Within PET-OMAD-S+D3(BJ) (machine-learned potential), Ga3AlTe2SeS (space group No. 156) is found to have an elastic constant C44 of 11.95 GPa, a highest Γ-point phonon frequency of the simulation cell of 407.1 cm^-1, a formation energy referenced to the P3m1 phases of Ga4Te2SeS and Al4Te2SeS of 14.61 meV per atom and a Poisson's ratio νH in the Hill approximation of 0.265.

In substituting for Sn in SnGeSe4 (space group I-4) (under +1.5% of biaxial strain in the (001) plane, 1 in 5) was studied in mBJ, where its total magnetization of the cell equals 1 Bohr magnetons and its maximum atom-resolved spin moment equals 0.123 Bohr magnetons.

Within GGA-PBE, the bismuth antimonide(11-20) surface (space group No. 160) (6.7 Å thick) is found to have an electron affinity of 4.33 eV.

ZrHf2C3 (space group No. 164) was studied in GGA-PBE, where its electronic density of states near the Fermi level (within about 0.2 eV) equals 0.139 states/eV per atom.

Within GGA-PBE, the neutral Ru vacancy (V_{Ru}) in RuZrO4 (space group No. 65) (supercell size: 24 atoms, reference: pure elements) is found to have a formation energy of 3.82 eV.

Zn4Se3S (space group No. 215) was studied in Stillinger-Weber (force field), where its highest Γ-point phonon frequency of the simulation cell equals 422.7 cm^-1 and its formation energy referenced to the F-43m phases of ZnS and ZnSe equals 5.828 meV per atom.

Within RPBE, InSc2N3 (space group No. 164) is found to have a calculated width of the largest electronic gap close to EF of 1.077 eV and a calculated HOMO-LUMO gap of 1.077 eV.

Within PBE+D3(BJ), MoSeTe (space group No. 186) (remark: without LO-TO splitting) is found to have a maximum zone-center phonon frequency (no LO-TO splitting) of 321 cm^-1.

the Ge3C(11-20) surface (space group No. 187) (9.1 Å thick) was studied in GGA-PBE (remark: doubtful: the gap is so narrow that the bands may be crossed or inverted), where its calculated minimum vertical band gap equals 0.235 eV.

Within GGA-PBE, the neutral Sb vacancy (V_{Sb}) in anti-Th3P4-type La4Sb3 (28-site supercell, μ_La at the La-rich limit) is found to have a formation energy of 1.03 eV.

Within GGA-PBEsol, Ge substituting for Al in Sc3AlN4 (space group R-3m) (1 in 4) is found to have a cell parameter a of 3.096 angstrom, a length of lattice vector c of 30.33 angstrom, a ⟨dNN⟩ (dopant site, 6-fold coordination) of 2.099 angstrom and a change in average atomic volume of 0.105 %.

the Ni4HfAs2(001) surface (space group No. 136) (5.6 Å thick) was studied in r2SCAN+rVV10, where its WF equals 4.63 eV.

Within GGA-PBEsol, SnMg4GeSi2N8 (space group No. 1) is found to have an average distance between Sn and its 4 nearest neighbours of 2.047 angstrom.

the AlMo2WN4(010) surface (space group No. 8) (6.2 Å thick) was studied in r²SCAN (remark: doubtful: it includes the strain energy of another functional's geometry), where its surface energy per unit area equals 1.27 J m-2.

Within r2SCAN+rVV10, a sheet of MgPbO2 (space group P4mm) (1 layer) is found to have a formation energy of -1.92 eV atom⁻¹.

Within GGA-PBE, a thin (010)-oriented layer of MoTa (around 14 Å thick, {110} surface in the parent cubic setting, substitutional Ti on the outermost Ta sites) is found to have an electronic density of states near the Fermi level (within about 0.2 eV) of 0.993 states/eV per atom.